Computed values

## hexagonal Ag1 Ca1 P1 in P63/mmc
r²SCAN results
softest optical mode frequency at q = 0 (negative if unstable): 50.75 cm⁻¹

## Cu3Au-type VPt3, uniaxial strain ε = -3% along [001]
GAM results
softest optical mode frequency at q = 0 (negative if unstable): 121.6 cm⁻¹

## hexagonal As1 Hf1 P1 Ta1 in P-6m2
MACE-MPA-0 (machine-learned potential) results
softest optical mode frequency at q = 0 (negative if unstable): 66.26 cm⁻¹

## rhombohedral Ga7 P6 Sb1 in R3m, using the In7P6Sb cell parameters
GGA-PBEsol results
softest optical mode frequency at q = 0 (negative if unstable): 35.11 cm⁻¹

## monoclinic Ga1 Sc3 Se3 Te3 in Pm
rVV10 results
softest optical mode frequency at q = 0 (negative if unstable): 41.62 cm⁻¹

## tetragonal Cu8 Ru1 in I4/mmm
r²SCAN results
softest optical mode frequency at q = 0 (negative if unstable): 140.8 cm⁻¹

## hexagonal Al1 Pd2 Y1 in P63/mmc, external pressure of 6 GPa
PET-OMAD-S (machine-learned potential) results
softest optical mode frequency at q = 0 (negative if unstable): 84.90 cm⁻¹

## tetragonal Ba1 Cu1 La1 S4 in I4mm
r²SCAN results
softest optical mode frequency at q = 0 (negative if unstable): 67.17 cm⁻¹

## tetragonal Al4 Ru5 Ti1 in P4/mmm
GGA-PBEsol results
softest optical mode frequency at q = 0 (negative if unstable): 79.50 cm⁻¹
basal-plane ρe-ph at room temperature: 9.542 uOhm cm
phonon-limited electrical resistivity ρc at room temperature: 24.39 uOhm cm
total EPC strength λ: 0.351
electron mean free path at room temperature: 7.776 nm

## rhombohedral ordered Ga0.4Al0.6P0.6Sb0.4 in R3m
r²SCAN results
softest optical mode frequency at q = 0 (negative if unstable): 41.37 cm⁻¹

## TaNb2AlB8 in P6/mmm
GGA-PBEsol results
softest optical mode frequency at q = 0 (negative if unstable): 111.1 cm⁻¹
basal-plane ρe-ph at room temperature: 11.13 uOhm cm
phonon-limited electrical resistivity ρc at room temperature: 18.98 uOhm cm
total EPC strength λ: 0.456
electron mean free path at room temperature: 9.377 nm

## orthorhombic Al1 Ga1 Po4 Sr1 in I222
HSE results
softest optical mode frequency at q = 0 (negative if unstable): 27.97 cm⁻¹

## tetragonal N1 Nb1 O2 Sr1 in I4cm, uniaxial strain ε = -0.5% along [110]
GGA-PBEsol results
softest optical mode frequency at q = 0 (negative if unstable): 94.02 cm⁻¹

## rhombohedral C1 Ge9 in R3m, uniaxial strain ε = +0.8% along [0001]
r²SCAN results
softest optical mode frequency at q = 0 (negative if unstable): 51.27 cm⁻¹

## Cd2OTe in I-42d, +1.5% biaxial strain in the (001) plane
r²SCAN results
softest optical mode frequency at q = 0 (negative if unstable): 43.31 cm⁻¹

## CaMgSbH in P4/nmm
PET-OMAD-S (machine-learned potential) results
softest optical mode frequency at q = 0 (negative if unstable): 90.48 cm⁻¹